First-principles data

AlInAsSb (P3m1, trigonal), (11-20) surface, 8.6 Å thick by WC (remark: doubtful: it includes the strain energy of another functional's geometry) -> γ_surf 0.46 J/m2
HfCuNS (R-3m, rhombohedral), (11-20) surface, 7.2 Å thick by PBEsol -> γ_surf 1.18 J/m2
cobalt diselenide (CoSe2) (C2/m, monoclinic), (100) surface, 8.8 Å thick by HSE06 (remark: doubtful: it includes the strain energy of another functional's geometry) -> γ_surf 0.76 J/m2
BiSc2O2 (I4/mmm, tetragonal), (101) surface, 10.5 Å thick by r²SCAN+D3(BJ)-ATM -> γ_surf 1.12 J/m2
Zn2CdMg2Se5 (Imm2, orthorhombic), (100) surface, 4.1 Å thick by r²SCAN+D3(BJ) (remark: doubtful: it includes the strain energy of another functional's geometry) -> γ_surf 0.48 J/m2
Pt8Mo (I4/mmm, tetragonal), (110) surface, 11.8 Å thick by PBEsol -> γ_surf 2.00 J/m2
NbPtSi (Pnma), (001) surface, 3.7 Å film by r2SCAN -> γ_surf 2.15 J/m2
Pt4Pd4Bi (I4/mmm), (110) surface, 12.0 Å film by MS-PBEl (remark: doubtful: it includes the strain energy of another functional's geometry) -> γ_surf 1.94 J/m2
NiFe2Mn (R-3m, rhombohedral), (11-20) surface, 4.9 Å thick by r2SCAN (remark: doubtful) -> γ_surf 2.10 J/m2
AlZn5Ag4 (P4/mmm, tetragonal), (110) surface, 7.9 Å thick by PET-OMat-S (machine-learned potential) -> γ_surf 0.85 J/m2
Cs2S (Pnma), (010) surface, 13.2 Å film by PBEsol -> γ_surf 0.21 J/m2
YFeGe (I4/mmm), (100) surface, 4.0 Å film by PBEsol -> γ_surf 1.72 J/m2
In5As4Sb (Imm2, orthorhombic), (100) surface, 8.7 Å thick by optB86b-vdW (remark: doubtful: it includes the strain energy of another functional's geometry) -> γ_surf 0.58 J/m2
In2GeSTe2 (I4mm, tetragonal), (110) surface, 8.9 Å thick by HSE06 (remark: doubtful: it includes the strain energy of another functional's geometry) -> γ_surf 0.11 J/m2
Nb2CN (Cmc21), (110) surface, 12.4 Å film by LDA (remark: doubtful: it includes the strain energy of another functional's geometry) -> γ_surf 3.04 J/m2
SrTe2 (I4/mcm), (100) surface, 10.4 Å film by PBEsol+D3 (remark: doubtful: it includes the strain energy of another functional's geometry) -> γ_surf 0.66 J/m2
NbGa (I41/amd), (001) surface, 14.8 Å film by r²SCAN+D3(BJ)-ATM -> γ_surf 2.58 J/m2
PdSr2Ge2 (C2/m, monoclinic), (010) surface, 6.6 Å thick by r2SCAN -> γ_surf 0.91 J/m2
calcium nitride hydride (Ca2NH) (R-3m, rhombohedral), (11-20) surface, 10.6 Å thick by BEEF-vdW (remark: doubtful: it includes the strain energy of another functional's geometry) -> γ_surf 1.17 J/m2
Co3FeSc4 (I4/mmm, tetragonal), (100) surface, 4.3 Å thick by PET-OMat-S (machine-learned potential) -> γ_surf 1.33 J/m2
Ga2PdRu (Fm-3m, cubic), (110) surface, 6.4 Å thick by PET-OMat-S (machine-learned potential) -> γ_surf 1.05 J/m2
ZnCs4As2 (R-3m, rhombohedral), (11-20) surface, 9.2 Å thick by PBEsol -> γ_surf 0.25 J/m2
potassium polonide (K2Po) (Fm-3m, cubic), (111) surface, 19.1 Å thick by r²SCAN+D4 (remark: doubtful: it includes the strain energy of another functional's geometry) -> γ_surf 0.16 J/m2
ScZrBi (P4/nmm), (100) surface, 10.6 Å film by LDA (remark: doubtful: it includes the strain energy of another functional's geometry) -> γ_surf 1.47 J/m2
Ba2CdTeO6 (Fm-3m), (110) surface, 8.8 Å film by r2SCAN -> γ_surf 1.13 J/m2
Ni3Sn-type InTi3, (10-10) surface, 15.2 Å thick by PBEsol -> γ_surf 1.85 J/m2
GaMgAs (C2, monoclinic), (001) surface, 22.5 Å thick by PBEsol (remark: doubtful: the cells may differ in a second way, such as a distortion that only some of them made, so their differences needn't come from the stated change) -> γ_surf 0.36 J/m2
MnPd3Ga2 (P4/mmm), (110) surface, 4.4 Å film by HSE06 (remark: doubtful: it includes the strain energy of another functional's geometry) -> γ_surf 1.02 J/m2
HfScN2 (P4/mmm, tetragonal), (110) surface, 11.2 Å thick by optB86b-vdW (remark: doubtful: it includes the strain energy of another functional's geometry) -> γ_surf 1.86 J/m2
Ga (Cmcm), (110) surface, 13.1 Å film by LDA (remark: doubtful: it includes the strain energy of another functional's geometry) -> γ_surf 0.61 J/m2 [lab value: Ga (Cmce): mean surface energy 0.77 J/m² (293 K)]
SnHgCa (P6_3mc, hexagonal), (10-10) surface, 8.3 Å thick by r²SCAN+SOC (remark: doubtful: it includes the strain energy of another functional's geometry) -> γ_surf 0.99 J/m2
orthorhombic KCNS, (010) surface, 9.9 Å thick by revTPSS (remark: doubtful: it includes the strain energy of another functional's geometry) -> γ_surf 0.14 J/m2